monoclinic Ag2CdSiTeSe3 (Cm, monoclinic) by r²SCANh, of the electrons alone, at long wavelengths -> birefringence 0.074, refractive index 2.649
monoclinic Mg2NiNb2O8 (C2/c, monoclinic) by HSE06, on the structure from r²SCAN+U, of the electrons alone, at long wavelengths -> birefringence 0.077, refractive index 2.038
orthorhombic Bi2Mo2O9 (Pbcn, orthorhombic) by r²SCANh, of the electrons alone, at long wavelengths -> birefringence 0.191, refractive index 2.312
sulvanite Cu3NbTe4 (P-43m, cubic) by r²SCAN, of the electrons alone, at long wavelengths -> birefringence 0.000, refractive index 3.066